With OFR2, we obtain for Ti4SnN2O [#38] a density of states within about 0.4 eV of the Fermi energy of 0.529 states/eV per atom.